DFT results

Task: estimate the WC result for a Cd_{Hg} center in NiHgF6 (R-3, rhombohedral) (1/4 substitution) (remark: doubtful: it includes the strain energy of another functional's geometry).
Answer: substitution energy -2.07 eV